First-principles data

compound & space group & system & theory & remark & result \\
\hline
tetragonal TiPbO$_3$ & #99 & Co$_\text{Ti}$ & r2SCAN with HSE06 band edges & - & transition level ε(0/+1) measured from the VBM 0.01 eV; transition level ε(0/+1) measured down from the CBM 3.05 eV; transition level ε(-1/0) measured from the VBM 0.35 eV; transition level ε(-1/0) measured down from the CBM 2.71 eV; transition level ε(-2/-1) measured from the VBM 1.64 eV; transition level ε(-2/-1) measured down from the CBM 1.42 eV \\
ferroelectric TaLiO$_3$ & - & N$_\text{i}$ & DD-RSH-CAM & - & transition level ε(+4/+5) measured from the VBM 1.94 eV; transition level ε(+4/+5) measured down from the CBM 4.74 eV; transition level ε(+3/+4) measured from the VBM 2.71 eV; transition level ε(+3/+4) measured down from the CBM 3.97 eV; transition level ε(+2/+3) measured from the VBM 2.99 eV; transition level ε(+2/+3) measured down from the CBM 3.69 eV \\
YCuTe2 & P3m1 & Y on Cu's site & r2SCAN+rVV10 with HSE06 band edges & further charges may be stable & transition level ε(+1/+2) measured from the VBM 0.58 eV; transition level ε(+1/+2) measured down from the CBM 0.54 eV \\
In$_2$Ag$_2$Se$_3$S & #5 & F$_\text{Se}$, at (0, 0.76, 0), Wyckoff 2a & HSE06 & - & transition level ε(0/+1) measured from the VBM 1.15 eV; transition level ε(0/+1) measured down from the CBM 0.01 eV \\
bixbyite In$_2$O$_3$ & #206 & Hf$_\text{In}$-Mo$_\text{In}$ associate & r2SCAN & - & transition level ε(+2/+3) measured from the VBM 1.38 eV \\
Pr$_2$O$_2$Te & #139 & Zr$_\text{Pr}$ & r2SCAN with HSE06 band edges & further charges may be stable; 4f levels left out & transition level ε(0/+1) measured from the VBM 1.61 eV; transition level ε(0/+1) measured down from the CBM 0.75 eV \\
K3Al2As3 & P21/m & As vacancy, site 2e at 0.67 0.25 0.26 & r2SCAN+rVV10 with HSE06 band edges & - & transition level ε(0/+1) measured from the VBM 1.53 eV; transition level ε(0/+1) measured down from the CBM 0.55 eV; transition level ε(-1/0) measured from the VBM 1.65 eV; transition level ε(-1/0) measured down from the CBM 0.44 eV; transition level ε(-2/-1) measured from the VBM 2.08 eV; transition level ε(-2/-1) measured down from the CBM 0.00 eV \\
HfO$_2$ & #29 & Ti$_\text{Hf}$ & r2SCAN with HSE06 band edges & further charges may be stable & transition level ε(0/+2) measured from the VBM 0.74 eV; transition level ε(0/+2) measured down from the CBM 5.35 eV; transition level ε(-1/0) measured from the VBM 3.94 eV; transition level ε(-1/0) measured down from the CBM 2.15 eV; transition level ε(-2/-1) measured from the VBM 4.97 eV; transition level ε(-2/-1) measured down from the CBM 1.11 eV \\